Compound; Symmetry; System; Method; Remark; Result
chlorine substituting for oxygen in amorphous Ga₂O₃; -; at an O site with original Ga–O bond lengths of 1.86, 1.86 and 1.89 Å; hybrid DFT (HSE06); "a learned potential made the glass; not checked against measurements; one site in one model; may include the glass's own relaxation; includes a lasting rearrangement of the glass"; transition level below conduction band (+1/-1) -0.04 eV
W(CO)6 adsorbed on a free monolayer of h-BN; -; coverage 0.74 per nm², intact; r²SCAN+rVV10; not checked against measurements; adsorption energy (negative if bound) -0.39 eV
O-site F dopant in amorphous InGaZnO (In/Ga/Zn = 1/3/2); -; at an O site with original Ga–O bond lengths of 1.85, 1.87 and 1.89 Å; HISS; "a learned potential made the glass; not checked against measurements; one site in one model; the ion has left its site, so it's more like an interstitial near a neutral vacancy"; transition level below conduction band (+1/-1) 0.32 eV
In-Zn-O in the amorphous phase (In:Zn at. ratio 5:1); -; "In atom (with a share of the trapped electrons; neighbours O at 2.16, 2.22, 2.26, 2.26 and 2.34 Å; nearest metal Zn at 3.12 Å; 5.85 Å from the defect) at interstitial H (charge -1; as a hydroxyl; nearest metals In at 2.6 Å, In at 2.7 Å, In at 2.8 Å, In at 2.9 Å and In at 2.9 Å)"; DFT (r2SCAN); "not checked against measurements; a learned potential made the glass; it may ionize in a larger cell; metals trap two of the electrons, and in HSE06 such forms are almost never as stable as charge +1; includes a lasting rearrangement of the glass; without the cell's charged background, about 0.2 eV higher per unit of positive charge; with the core hole its sign may differ"; "initial-state In 1s binding-energy shift (relative to its element's mean in the defect-free film) 0.21 eV; initial-state In 1s binding-energy shift (relative to the same atom without the defect) 0.37 eV"
a single Cu adatom on Cu(100) with Ag in a quarter of its top layer; -; -; DFT (PBEsol); "the same calculation in r2SCAN+rVV10 missed its lab check on metal adatoms; the added element's arrangement is assumed"; adsorption energy from the free atom (negative if bound) -3.230 eV
rhombohedral YOF; R-3m; Ta on Y's site; G0W0 from r²SCAN + r²SCAN relaxation energies; "spin-orbit coupling matters here, and is left out; less sure for a partly filled d or f shell; the host's gap may be too narrow; not converged with the cell's size; not checked against measurements"; transition level above valence band (+2/+1) 5.00 eV
one Ti atom on free-standing graphene with a divacancy whose 4 rim atoms are replaced by O; -; -; r²SCAN+rVV10; "not checked against measurements; leaving the opening costs more; a lower state that displaces an atom of the sheet isn't counted"; barrier to pass through the sheet from its deepest site 2.27 eV
isolated Be⁰–Ga⁰ atom pair; -; lowest state found, referenced to the free atoms; scalar-relativistic MP2; not checked against measurements; "interaction energy (0.1 Å apart) 8754.1 eV; interaction energy (0.125 Å apart) 6090.7 eV; interaction energy (0.15 Å apart) 4421.9 eV; interaction energy (0.2 Å apart) 2516.4 eV; interaction energy (0.25 Å apart) 1547.8 eV; interaction energy (0.3 Å apart) 1018.3 eV"